Computed values

According to LAK ΔSCF on r²SCAN geometries, an In atom (neighbours O at 2.07, 2.09, 2.16, 2.23, 2.37 and 2.55 Å; nearest metal Ga at 3.20 Å; 3.06 Å from the defect) at interstitial H (charge +1; as a hydroxyl; nearest metals In at 2.5 Å, In at 2.5 Å, In at 2.8 Å, In at 3.0 Å and In at 3.1 Å) in amorphous In-Ga oxide (In:Ga = 2:1) (remark: not checked against measurements; a learned potential made the glass; without the cell's charged background, about 0.2 eV higher per unit of positive charge) has a core-level In 3d binding-energy shift (relative to its element's mean in the defect-free film) of 0.37 eV.
According to HSE06 ΔSCF on r²SCAN geometries, an In atom (with a share of the trapped electrons; neighbours O at 2.12, 2.21, 2.23, 2.34 and 2.41 Å; nearest metal In at 2.78 Å; 2.61 Å from the defect) at interstitial H (charge -1; as a hydroxyl; nearest metals Ga at 2.4 Å, Ga at 2.6 Å, In at 2.6 Å, Ga at 2.7 Å and In at 3.0 Å) in amorphous In-Ga oxide (In:Ga = 1:2) (remark: not checked against measurements; a learned potential made the glass; metals trap two of the electrons, and in HSE06 such forms are almost never as stable as charge +1; without the cell's charged background, about 0.2 eV higher per unit of positive charge) has a core-level In 3d binding-energy shift (relative to its element's mean in the defect-free film) of -0.33 eV.
According to LAK ΔSCF on r²SCAN geometries, an In atom (with a share of the trapped electrons; neighbours O at 2.15, 2.19, 2.24 and 2.24 Å; nearest metal Ga at 2.66 Å; 4.97 Å from the defect) at interstitial H (charge -1; as a hydroxyl; nearest metals Zn at 2.4 Å, Ga at 2.4 Å, In at 2.6 Å, In at 2.8 Å and Zn at 3.0 Å) in amorphous In-Ga-Zn-O (In:Ga:Zn = 2:1:3) (remark: not checked against measurements; a learned potential made the glass; metals trap two of the electrons, and in HSE06 such forms are almost never as stable as charge +1; without the cell's charged background, about 0.2 eV higher per unit of positive charge) has a core-level In 3d binding-energy shift (relative to its element's mean in the defect-free film) of -0.31 eV.
At the LAK ΔSCF on r²SCAN geometries level, an In atom (neighbours O at 2.09, 2.11, 2.25 and 2.35 Å; H at 1.73 Å; nearest metal In at 3.15 Å; 1.73 Å from the defect) at an O vacancy with one H 2.5 Å away (charge -1; as H on metal; the missing O was bonded to 3 In; the metals nearest to the vacant site are In at 1.6 Å, In at 1.9 Å, In at 2.2 Å, Ga at 3.2 Å and In at 3.5 Å) in amorphous indium gallium oxide with an atomic In:Ga ratio of 1:1 (remark: not checked against measurements; a learned potential made the glass; metals trap two of the electrons, and in HSE06 such forms are almost never as stable as charge +1; without the cell's charged background, about 0.2 eV higher per unit of positive charge) shows a core-level In 3d binding-energy shift (relative to its element's mean in the defect-free film) of -0.31 eV.
At the r²SCAN ΔSCF level, an In atom (neighbours O at 2.12, 2.17, 2.20, 2.21 and 2.27 Å; H at 1.87 Å; nearest metal Zn at 2.92 Å; 1.87 Å from the defect) at interstitial H (charge -1; as H on metal; nearest metals In at 1.9 Å, In at 2.1 Å, Zn at 2.7 Å, Zn at 2.9 Å and In at 3.1 Å) in amorphous In-Ga-Zn oxide (In:Ga:Zn = 5:1:6) (remark: not checked against measurements; a learned potential made the glass; usually not the lowest form at this charge; without the cell's charged background, about 0.2 eV higher per unit of positive charge) shows a core-level In 3d binding-energy shift (relative to its element's mean in the defect-free film) of -0.16 eV.
According to HSE06 ΔSCF on r²SCAN geometries, an In atom (with a share of the trapped electrons; neighbours O at 2.10, 2.13, 2.26, 2.36 and 2.36 Å; nearest metal Zn at 3.00 Å; 2.18 Å from the defect) at an O vacancy (charge 0; the missing O was bonded to 2 In and 2 Zn; nearest metals Zn at 1.8 Å, In at 2.2 Å, In at 2.2 Å, Zn at 2.4 Å and Zn at 3.1 Å) in amorphous In-Zn oxide (In:Zn = 1:3) (remark: not checked against measurements; a learned potential made the glass; it may ionize in a larger cell) has a core-level In 3d binding-energy shift (relative to its element's mean in the defect-free film) of 0.03 eV.
At the LAK ΔSCF on r²SCAN geometries level, an In atom (neighbours O at 2.10, 2.13, 2.14 and 2.15 Å; H at 1.85 Å; nearest metal In at 3.15 Å; 1.85 Å from the defect) at an O vacancy with one H 2.5 Å away (charge -1; as H on metal; the missing O was bonded to 4 In; the metals nearest to the vacant site are In at 1.9 Å, In at 2.0 Å, In at 2.0 Å, In at 2.4 Å and In at 3.7 Å) in amorphous In-Ga-Zn oxide (In:Ga:Zn = 4:1:1) (remark: not checked against measurements; a learned potential made the glass; the structure isn't a minimum in HSE06; it may ionize in a larger cell; metals trap two of the electrons, and in HSE06 such forms are almost never as stable as charge +1; includes a lasting rearrangement of the glass; without the cell's charged background, about 0.2 eV higher per unit of positive charge) shows a core-level In 3d binding-energy shift (relative to its element's mean in the defect-free film) of 0.00 eV.
According to HSE06 ΔSCF on r²SCAN geometries, an In atom (with a share of the trapped electrons; neighbours O at 2.03, 2.26 and 2.30 Å; nearest metal Ga at 2.66 Å; 1.45 Å from the defect) at an O vacancy (charge 0; the missing O was bonded to 2 In and 1 Ga; nearest metals In at 1.4 Å, Ga at 1.8 Å, In at 2.9 Å, In at 3.3 Å and Zn at 3.5 Å) in amorphous In-Ga-Zn-O (In:Ga:Zn = 3:1:1) (remark: not checked against measurements; a learned potential made the glass; includes a lasting rearrangement of the glass) has a core-level In 3d binding-energy shift (relative to its element's mean in the defect-free film) of 0.17 eV.
According to HSE06 ΔSCF on r²SCAN geometries, an In atom (with a share of the trapped electrons; neighbours O at 2.18, 2.18, 2.18 and 2.31 Å; nearest metal In at 2.84 Å; 3.67 Å from the defect) at an O vacancy holding one H (charge -1; as H on metal; the missing O was bonded to 1 In, 1 Ga and 1 Zn; nearest metals Zn at 1.9 Å, Ga at 1.9 Å, In at 2.2 Å, Ga at 3.2 Å and In at 3.7 Å) in amorphous In-Ga-Zn oxide (In:Ga:Zn = 3:2:1) (remark: not checked against measurements; a learned potential made the glass; metals trap two of the electrons, and in HSE06 such forms are almost never as stable as charge +1; without the cell's charged background, about 0.2 eV higher per unit of positive charge) has a core-level In 3d binding-energy shift (relative to its element's mean in the defect-free film) of -0.07 eV.
At the LAK ΔSCF on r²SCAN geometries level, an In atom (neighbours O at 2.00, 2.04, 2.10 and 2.14 Å; nearest metal Ga at 3.25 Å; 2.12 Å from the defect) at an O vacancy (charge +2; the missing O was bonded to 3 In and 1 Ga; nearest metals In at 2.1 Å, In at 2.2 Å, In at 2.6 Å, Ga at 2.6 Å and In at 3.6 Å) in amorphous indium gallium oxide with an atomic In:Ga ratio of 3:1 (remark: not checked against measurements; a learned potential made the glass; without the cell's charged background, about 0.2 eV higher per unit of positive charge) shows a core-level In 3d binding-energy shift (relative to its element's mean in the defect-free film) of 0.43 eV.
At the LAK ΔSCF on r²SCAN geometries level, an In atom (neighbours O at 2.09, 2.14, 2.17, 2.23 and 2.46 Å; H at 1.83 Å; nearest metal Zn at 2.80 Å; 1.83 Å from the defect) at an O vacancy holding two H (charge 0; as two H on metals; the missing O was bonded to 3 In and 1 Zn; nearest metals Zn at 1.9 Å, In at 2.1 Å, In at 2.2 Å, In at 2.8 Å and In at 3.0 Å) in amorphous In-Zn oxide (In:Zn = 1:1) (remark: not checked against measurements; a learned potential made the glass) shows a core-level In 3d binding-energy shift (relative to its element's mean in the defect-free film) of -0.18 eV.
At the LAK ΔSCF on r²SCAN geometries level, an In atom (neighbours O at 2.02, 2.08, 2.13, 2.14 and 2.27 Å; nearest metal Zn at 3.02 Å; 1.92 Å from the defect) at an O vacancy (charge +2; the missing O was bonded to 3 In; nearest metals In at 1.9 Å, In at 2.1 Å, In at 3.0 Å, In at 3.6 Å and In at 3.7 Å) in amorphous indium zinc oxide with an atomic In:Zn ratio of 5:1 (remark: not checked against measurements; a learned potential made the glass; includes a lasting rearrangement of the glass; without the cell's charged background, about 0.2 eV higher per unit of positive charge) shows a core-level In 3d binding-energy shift (relative to its element's mean in the defect-free film) of -0.17 eV.
At the LAK ΔSCF on r²SCAN geometries level, an In atom (with a share of the trapped electrons; neighbours O at 2.09, 2.21, 2.30 and 2.38 Å; nearest metal In at 3.06 Å; 1.84 Å from the defect) at an O vacancy with one H 2.8 Å away (charge -1; as H on metal; the missing O was bonded to 4 In; the metals nearest to the vacant site are In at 1.8 Å, In at 2.1 Å, In at 2.1 Å, In at 2.6 Å and In at 3.7 Å) in amorphous In2O3 (remark: not checked against measurements; a learned potential made the glass; it may ionize in a larger cell; metals trap two of the electrons, and in HSE06 such forms are almost never as stable as charge +1; without the cell's charged background, about 0.2 eV higher per unit of positive charge) shows a core-level In 3d binding-energy shift (relative to its element's mean in the defect-free film) of -0.36 eV.
At the r²SCAN ΔSCF level, an In atom (with a share of the trapped electrons; neighbours O at 2.14, 2.24, 2.25 and 2.29 Å; nearest metal Ga at 2.77 Å; 2.11 Å from the defect) at an O vacancy holding one H (charge -1; as H on metal; the missing O was bonded to 1 In, 1 Ga and 2 Zn; nearest metals Ga at 1.7 Å, Zn at 1.9 Å, In at 2.1 Å, Zn at 2.2 Å and Zn at 3.4 Å) in InGaZnO4 quenched into the amorphous state at 270 K ps⁻¹ (remark: not checked against measurements; a learned potential made the glass; metals trap two of the electrons, and in HSE06 such forms are almost never as stable as charge +1; without the cell's charged background, about 0.2 eV higher per unit of positive charge) shows a core-level In 3d binding-energy shift (relative to its element's mean in the defect-free film) of -0.09 eV.
According to HSE06 ΔSCF on r²SCAN geometries, an In atom (neighbours O at 2.11, 2.17, 2.21 and 2.43 Å; H at 1.74 Å; nearest metal Ga at 3.09 Å; 1.74 Å from the defect) at an O vacancy with one H 2.5 Å away (charge -1; as H on metal; the missing O was bonded to 3 In and 1 Ga; the metals nearest to the vacant site are Ga at 1.6 Å, In at 2.1 Å, In at 2.2 Å, In at 2.4 Å and In at 3.6 Å) in amorphous In-Ga-Zn-O (In:Ga:Zn = 10:1:1) (remark: not checked against measurements; a learned potential made the glass; the structure isn't a minimum in HSE06; metals trap two of the electrons, and in HSE06 such forms are almost never as stable as charge +1; without the cell's charged background, about 0.2 eV higher per unit of positive charge) has a core-level In 3d binding-energy shift (relative to its element's mean in the defect-free film) of 0.25 eV.
According to HSE06 ΔSCF on r²SCAN geometries, an In atom (neighbours O at 2.15, 2.16, 2.26, 2.26, 2.29 and 2.35 Å; nearest metal In at 3.12 Å) in amorphous indium zinc oxide with an atomic In:Zn ratio of 2:1 (pristine, quenched model 5) (remark: not checked against measurements; a learned potential made the glass) has a core-level In 3d binding-energy shift (relative to its element's mean in the defect-free film) of 0.16 eV.